DFT results

compound & space group & functional & VRH shear modulus G [GPa] & Hill Young's modulus E$_{H}$ [GPa] & C$_{11}$ [GPa] & C$_{12}$ [GPa] & C$_{13}$ [GPa] & C$_{33}$ [GPa] \\
\hline
RbTlSn2Cl6 & R3 & PET-OMAD-S (machine-learned potential) & 2.25 & 6.37 & 21.11 & 17.62 & 11.86 & 10.26 \\